First-principles data

## HfZrO4 (I41/a), (110) surface, 3.6 Å film
PBE results
electron affinity (EA): 2.46 eV

## calcium bromide chloride (P2/m), (110) surface, 14.2 Å thick
PBEsol results
calculated direct gap E_g,dir: 4.526 eV

## cobalt iodide (P-3m1)
MACE-MPA-0 (machine-learned potential) results
remark: doubtful: it includes the strain energy of another functional's geometry
ΔE_f: -0.14 eV/atom
measured: formation enthalpy = -88.7 kJ/mol (298 K)

## 1T-LiTiS2 (P-3m1), (10-10) surface, 5.9 Å film
PBEsol results
specific surface energy: 0.78 J m⁻²

## ZrTi3S8 (Cmmm)
PBE results
crystal density: 3.283 g cm⁻³
mean nearest-neighbor separation: 2.391 Å
cell parameter a: 8.432 Å
lattice parameter b: 8.433 Å
c: 6.990 Å
average bond length from S to its 3 closest atoms: 2.460 Å

## ordered GeS0.5Se0.25Te0.25 (Pm), Bi_Te defect, 1 out of 4
LDA results
remark: doubtful: it includes the strain energy of another functional's geometry
substitution energy: 1.07 eV

## BSbO4 (I-4)
r²SCAN results
calculated largest energy gap near the Fermi level: 3.381 eV
calculated occupied-unoccupied gap: 3.381 eV

## ordered PbSe0.6Te0.4 (C2/m), (100) surface, 6.5 Å thick
MACE-MPA-0 (machine-learned potential) results
specific surface energy: 0.29 J m⁻²

## cuprite-type Ag2O (Pn-3m)
SevenNet-0 (machine-learned potential) results
ΔE_f: -0.11 eV/atom
measured: formation enthalpy = -31.05 kJ/mol (298.15 K)

## arsenic tritelluride (C2/m), isolated sheet, N = 2 layers
PET-OMat-S+D3(BJ) (machine-learned potential) results
cleavage energy: 0.57 J m⁻²

## MgZn2O3 (P3m1), Mn_Zn defect (site 1 of 4), 1 out of 12
PBEsol results
cell parameter a: 3.260 Å
c: 15.55 Å
⟨d_NN⟩ (dopant site, 4-fold coordination): 2.019 Å
relative variation of the volume per atom: 0.568 %

## Bi3SbSe2Te4 (Cm), (010) surface, 6.4 Å thick
PBEsol results
mean nearest-neighbor separation: 2.804 Å
film thickness (nucleus to nucleus): 5.519 Å
shortest nearest-neighbor distance: 2.627 Å

## Sn2PbSi5 (Pm)
SevenNet-l3i5 (machine-learned potential) results
ΔE_f: 0.27 eV/atom

## W2Mo (Fmmm), (010) surface, 4.5 Å film
PBEsol results
N(E) within ~0.2 eV of E_F: 1.070 states/eV per atom

## ordered NiP0.5As0.5 (P-6m2), (11-20) surface, 8.7 Å thick
LDA results
specific surface energy: 1.38 J m⁻²

## LiTiO2 (P4/mmm)
MACE-MPA-0 (machine-learned potential) results
ΔE_f: -2.71 eV/atom